Computed values

- Hf$_{4}$RhIn in P4/mmm, +2.4% biaxial strain in the (001) plane: r²SCAN ε$_{zz}$ (z normal to the (001) plane) -4.013 %
- ordered GaP$_{0.2}$As$_{0.8}$ in I$\bar{4}$m2, -0.8% biaxial strain in the (001) plane: HSE ε$_{zz}$ (z normal to the (001) plane) 0.674 %
- AgHg2InSe4 in I-42m, -3% biaxial strain in the (001) plane: r²SCAN ε$_{zz}$ (z normal to the (001) plane) 4.504 %
- CsSrH$_{2}$F in P4/mmm, +1% biaxial strain in the (001) plane: r²SCAN ε$_{zz}$ (z normal to the (001) plane) -0.263 %